Calculated properties

p(2×2) asymmetric-dimer model of clean Ge(100), one impact of a neutral 15 eV Ar atom, θ = 0°, impact point 0.1 Å from the centre of the largest gap among the topmost atoms, trajectory 1.88 Å from Ge 1.6 Å beneath the top and 0.26 Å from Ge 3.0 Å beneath the top, T = 0 K by r2SCAN molecular dynamics (remark: not checked against measurements; one trajectory, not a mean) → E_kin(reflected Ar) 3.08 eV, scattered Ar energy normalized to its incident energy 20.5 %, angle of reflection θ_r of Ar relative to the normal 33 °, angle between the incoming and outgoing velocity vectors of the reflected argon 147 °
α-cristobalite SiO2(101) with 4.9 F per nm², one impact of a neutral 25 eV Ar atom, incident along the normal, aimed at a point 0.1 Å from the highest Si atom, on a line that passes 0.72 Å from F 1.3 Å above the top and 0.10 Å from Si 0.1 Å below the top, slab at 0 K by r2SCAN molecular dynamics (remark: not checked against measurements; one trajectory, not a mean) → E_kin(reflected Ar) 1.83 eV, scattered Ar energy normalized to its incident energy 7.3 %, angle of reflection θ_r of Ar relative to the normal 58 °, angle between the incoming and outgoing velocity vectors of the reflected argon 122 °
bare Si0.5Ge0.5(100), with buckled dimers (p(2×2)), one impact of a neutral 50 eV Ar atom, incident at 75° from the normal, on a line that passes 1.37 Å from Ge 1.4 Å below the top and 1.78 Å from Si 0.9 Å below the top, slab at 0 K by r2SCAN molecular dynamics (remark: not checked against measurements; the error in the total energy is over a tenth of the energy lost; one trajectory, not a mean) → E_kin(reflected Ar) 47.57 eV, scattered Ar energy normalized to its incident energy 95.1 %
bare monoclinic HfO2(-111), one impact of a neutral 25 eV Ar atom, incident at 30° from the normal, on a line that passes 1.97 Å from O 1.0 Å below the top and 0.48 Å from Hf 1.5 Å below the top, slab at 0 K by r2SCAN molecular dynamics (remark: not checked against measurements; one trajectory, not a mean) → E_kin(reflected Ar) 13.33 eV, scattered Ar energy normalized to its incident energy 53.3 %, angle of reflection θ_r of Ar relative to the normal 27 °, angle between the incoming and outgoing velocity vectors of the reflected argon 123 °